Calculated properties

OTeU (No. 129), nitrogen on the oxygen site (NO), site fraction 1/8; r²SCAN; total spin magnetic moment of the cell 15.12 μB; maximum atom-resolved spin moment 2.076 μB
α-quartz GeO2, platinum on the germanium site (PtGe), site fraction 1/9; r2SCAN+rVV10; total spin magnetic moment of the cell 2 μB; maximum atom-resolved spin moment 0.955 μB
KSe4TaTl2 (No. 121), cadmium on the thallium site (CdTl), x_Cd = 25%; GGA-PBEsol (remark: doubtful); total spin magnetic moment of the cell 0.331 μB; maximum atom-resolved spin moment 0.092 μB
GaLa2Pd6 (No. 12); MACE-MPA-0 (machine-learned potential); Debye temperature from elastic constants 228.7 K
Ca2PdCuAl4 (Amm2), (010) surface, 10.4 Å film; vdW-DF2 (remark: doubtful: it includes the strain energy of another functional's geometry); E_surf 0.93 J m⁻²
Al2Ti2GeO9 (C2/m), neutral Li interstitial, 56-atom cell; AK13; total spin magnetic moment of the cell 1 μB; maximum atom-resolved spin moment 0.456 μB
ordered Sc0.4Al0.6N (No. 44), phosphorus on the nitrogen site (PN) (next to 4 Al), site fraction 1/25; MACE-MPA-0 (machine-learned potential); substitution energy E_sub 2.41 eV
B3RhW3 (No. 63), neutral vacant tungsten site (VW) (15-fold site), 42-atom supercell; HISS; electronic density of states near the Fermi level (within about 0.4 eV) 0.311 states/eV per atom
LaO6SbZr (No. 149), (11-20) surface plane, d_slab = 10.8 Å; r2SCAN+D3(BJ)-ATM; EA 3.60 eV
CsHg3RbS8Sn2 (No. 1); optB88-vdW (remark: doubtful); harmonic mean of the directional hole effective masses 1.371 m₀
Ba2Mg3Si4 (No. 2), strontium on the barium site (SrBa) (14-fold site), site fraction 1/8; MS0; electronic density of states near the Fermi level (within about 0.4 eV) 0.215 states/eV per atom
Y4Ag (I4/mmm), (101) surface, 3.5 Å film; GGA-PBEsol; electronic density of states near the Fermi level (within about 0.2 eV) 2.252 states/eV per atom
ZrTa3Al2C2 (P3m1), (11-20) surface, 4.7 Å film; r²SCAN; E_surf 2.63 J m⁻²
AsAuHLa (No. 156); GGA-PBEsol; C33 105.5 GPa; C44 56.79 GPa; Voigt-Reuss-Hill Poisson ratio ν_VRH 0.267; isotropic aggregate VP 4.028 km/s; transverse elastic wave velocity in the polycrystal 2.270 km/s; Debye temperature from elastic constants 286.6 K
Cu3Au-type MnPt3, (311) surface plane, d_slab = 5.8 Å; GGA-PBEsol; E_surf 2.41 J m⁻²
chalcopyrite ZnSiP2 (I-42d), Hf substituting for Zn, 1 in 8; r²SCAN; calculated largest spacing between adjacent energy levels near the Fermi level 0.962 eV; calculated E_gap (HOMO-LUMO) 0.000 eV; vs expt.: undoped ZnSiP2 (chalcopyrite, I-42d): band gap = 2.07 eV (pseudodirect)